- MgSnSSe (space group #160): PBEsol shear modulus (Hill average) 31.16 GPa, Young's modulus (Hill average) 80.32 GPa, elastic constant C11 101.3 GPa, elastic constant C12 40.86 GPa, elastic constant C13 47.19 GPa